First-principles data

Cd5S3SeTe (R3m), (11-20)-oriented surface, 6.4 Å slab by DFT (PBEsol) → CBM depth below vacuum 4.08 eV
In4SeS3 (Pm), iodine substitutional on sulfur (IS) (site 1 of 3), 1 of 12 replaced by DFT (PBEsol) → lattice constant a 4.311 Å, cell parameter along the b axis 4.032 Å, c-axis length 11.02 Å, ⟨d_NN⟩ (dopant site, 3-fold coordination) 3.027 Å, relative change in mean atomic volume 0.646 %
Li9Al4 intermetallic (P-1) by DFT (PBEsol) → mean density of states in a window of roughly ±0.4 eV centred on E_F 0.258 states/eV per atom
HfZrTiNi3Sn3 (Cm) by SevenNet-0 (machine-learned potential) → bulk modulus 121 GPa
gold bromide AuBr (P42/ncm), ultrathin sheet, 3-layer stack by r²SCAN+D3(BJ) (remark: doubtful) → hole effective mass m_h* harmonically averaged over directions 0.495 m_e
Ti2N2O (Cmc21) by MACE-MPA-0 (machine-learned potential) → Voigt–Reuss–Hill shear modulus 25.73 GPa, Young's modulus (Voigt–Reuss–Hill average) 68.71 GPa
magnesium copper antimonide Mg6CuSb (Amm2), cadmium substitutional on magnesium (CdMg) (next to 2 Cu and 10 Mg), dopant: Cd, 8.33% by DFT (LDA) → mean density of states in a window of roughly ±0.4 eV centred on E_F 0.347 states/eV per atom
Si3Ge3N8 (R-3m) by DFT (PBE) → atomic volume 9.3 Å^3/atom
akimotoite (MgSiO3) (R-3), lithium substitutional on magnesium (LiMg), 1 of 8 replaced by DFT (PBEsol) → lattice constant a 4.740 Å, c-axis length 13.61 Å, ⟨d_NN⟩ (dopant site, 6-fold coordination) 2.144 Å, relative change in mean atomic volume -0.065 %
Ge2Si3C3Sn2 (P3m1), nitrogen substitutional on carbon (NC) (site 1 of 3), 1 of 9 replaced by PET-OMAD-S (machine-learned potential) → substitution energy -0.85 eV
InGaAsBi (R3m) by DFT (LDA) (remark: doubtful: it includes the strain energy of another functional's geometry) → formation energy per atom -0.07 eV per atom
marcasite-type OsP2 (Pnnm), (010)-oriented surface, 11.8 Å slab by hybrid DFT (HSE06) → theoretical minimum direct band gap 1.320 eV
Pd2GeSi (Pmn21), (100) surface, 7.0 Å film by PET-OMat-S (machine-learned potential) → specific surface energy 1.06 J/m^2
Al2AsP (P21/m) by DFT (PBEsol) → formation energy per atom -0.22 eV per atom
gallium aluminum arsenide Ga2AlAs3 (Imm2) by hybrid DFT (HSE06) → theoretical largest gap near E_F 1.762 eV, theoretical E_gap (HOMO-LUMO) 1.762 eV
YNb6Sn6 intermetallic (P6/mmm), aluminum substitutional on tin (AlSn) (site 2 of 3), dopant: Al, 16.7% by PW91 → mean density of states in a window of roughly ±0.4 eV centred on E_F 0.509 states/eV per atom
L12-ordered Fe3Pt, (111)-oriented surface, 4.2 Å slab by DFT (PBEsol) → specific surface energy 2.25 J/m^2
MnP-type NiSi (Pnma), (001)-oriented surface, 11.3 Å slab by DFT (r2SCAN) → theoretical bandgap energy 0.00 eV; vs measured: bulk NiSi (Pnma): band gap = 0 eV (metallic, no gap)
2H-LaBr2 (P63/mmc), titanium substitutional on lanthanum (TiLa), 1 of 8 replaced by optB88-vdW (remark: doubtful: it includes the strain energy of another functional's geometry) → substitution energy 1.86 eV
PdNiGeSi (P21), (001) surface, 5.6 Å film by r²SCAN+rVV10 → workfunction 4.73 eV
Co4Pd3 intermetallic (C2/m), (100)-oriented surface, 15.6 Å slab by DFT (PBEsol) → total magnetic moment per atom 1.17 μB per atom
Pt2GeSi (Pmma), (100)-oriented surface, 7.5 Å slab by revPBE → mean density of states in a window of roughly ±0.2 eV centred on E_F 0.282 states/eV per atom
InGaSSe, cadmium substitutional on indium (CdIn) in a sheet, 1 of 9 replaced by DFT (PBEsol) (remark: doubtful: the moment doesn't fit the electron count, so bands are partly filled on this k-mesh) → net spin magnetisation per cell 0.500 Bohr magnetons, largest on-site spin moment 0.045 Bohr magnetons
lithium cobalt fluoride LiCoF4 (P21/c) by WC (remark: not the ground state) → theoretical bandgap energy 0.00 eV
TaNbAsP (P3m1) by MACE-MPA-0 (machine-learned potential) → C44 142.0 GPa, VRH Poisson's ratio 0.256, speed of sound (longitudinal, polycrystalline) 5.826 km s⁻¹, shear sound speed (polycrystalline) 3.335 km s⁻¹, θ_D from elastic constants 434.7 K
HfSnS2Se2 (Pm), sheet, 2 layers by PBE+D3(BJ) → cleaving energy 0.37 J/m^2
barium platinum hydride Ba2PtH6 (Cmce), (110)-oriented surface, 8.2 Å slab by DFT (PBE) → CBM depth below vacuum 1.67 eV
barium strontium tin oxide BaSr2Sn3O9 (P-3m1) by MACE-MPA-0 (machine-learned potential) → atomic volume 14.1 Å^3/atom
CdZnSeS (R3m) by revPBE → atomic volume 25.9 Å^3/atom
Zr2Sn2S5Se3 (Cm), neutral selenium antisite on the tin site (SeSn) (next to 5 S and 1 Se), 24-atom supercell, referenced to the pure elements by SevenNet-0+D3(BJ) (machine-learned potential) → formation enthalpy 2.12 eV
Au (Im-3m), (110) surface, 11.7 Å film by DFT (PBE) → specific surface energy 0.76 J/m^2; vs measured: Au (Fm-3m): mean surface energy = 1.41 J/m² (near melting point)
lithium carbide LiC (Immm), boron substitutional on carbon (BC), biaxial ε_∥ = -1.5% on (100), doping level 1/16 by HSE06@PBE → theoretical E_gap (HOMO-LUMO) 1.807 eV, largest on-site spin moment 0.138 Bohr magnetons